DFT results

Zr4NiS8 (space group C2/m) by DFT (PBEsol) -> D(E) averaged from about 0.4 eV below to about 0.4 eV above E_F 0.337 states/eV per atom, G_H 40.46 GPa, E_VRH 101.2 GPa, VRH Poisson's ratio 0.251, speed of sound (longitudinal, polycrystalline) 5.181 km/s, polycrystalline transverse sound velocity 2.989 km/s
Ta4MoS3Se7 (space group R3m) by rev-vdW-DF2 -> D(E) averaged from about 0.4 eV below to about 0.4 eV above E_F 0.544 states/eV per atom
C40 NbSi2 (space group P6222), (0001) surface, 8.8 Å film by r²SCAN+rVV10 -> D(E) averaged from about 0.2 eV below to about 0.2 eV above E_F 0.721 states/eV per atom
stannite Cu₂HgSiTe₄(100) surface (space group No. 121), 9.1 Å thin film by DFT (PBEsol) (remark: doubtful: the gap is so narrow that the bands may be crossed or inverted) -> calculated min. direct gap 0.173 eV
Sc2Zn (space group I4/mmm) by DFT (r2SCAN) -> D(E) averaged from about 0.2 eV below to about 0.2 eV above E_F 1.233 states/eV per atom, average Fermi velocity 2.041 10⁵ m/s
Y3Sc2InN6 (space group C2), Ca substituting for Y (site 1 of 3), 1 in 9 by DFT (r2SCAN) -> substitution energy 2.84 eV
As₂Pd₃(010) surface (space group No. 72), 10.2 Å thin film by DFT (r2SCAN) -> D(E) averaged from about 0.2 eV below to about 0.2 eV above E_F 0.460 states/eV per atom
Pb2SeTe (space group R3m), P substituting for Se, 1 in 7 by DFT (r2SCAN) -> substitution energy 2.11 eV
CdGe₂O₆Sn (space group No. 15) by DFT (PBEsol) -> heat of formation -1.46 eV/atom
PtS₆SnZr (space group No. 8), 2D form, 2-layer stack by hybrid DFT (HSE06) -> m_e* 1.16 m0
Zn₃Zr₂ (space group No. 127), neutral Zn vacancy (4-fold site), 30-atom simulation cell, Zr-rich chemical potentials by PET-OMAD-S (machine-learned potential) -> defect formation enthalpy ΔH_f 1.95 eV
N₆WZr₃ (space group No. 36), W-site Nb, 1 in every 4 substituted by hybrid DFT (HSE06) (remark: doubtful: it includes the strain energy of another functional's geometry) -> substitution energy 0.63 eV
Cd2GeSe4 (space group I-42m), (101) surface, 10.5 Å film by DFT (PBEsol) -> ionization potential 5.78 eV
HfS₂(001) surface (space group No. 227), 5.1 Å thin film by DFT (r2SCAN) -> surface energy σ 0.58 J m-2
Al₂GaN₃ (space group No. 119), neutral N vacancy (next to 4 Al), 54-atom supercell by DFT (PBEsol) -> total magnetic moment per cell 1 μB, largest on-site spin moment 0.026 μB
Au₂GaSr₅ (space group No. 69), neutral Sr vacancy (9-fold site), 32-atom supercell by DFT (PBEsol) (remark: doubtful: it relaxed to a cell whose proportions differ from the given one's by over 8%) -> D(E) averaged from about 0.4 eV below to about 0.4 eV above E_F 0.741 states/eV per atom